First-principles data

Compound; Symmetry; Method; Wavelength of the reflectance dip [nm]; Reflectance at the dip [%]
Ga16Co3Tb4; P4/mmm, no. 123; r²SCAN; 580; 57
CdAu3; Pm-3m, no. 221; r²SCAN; 480; 51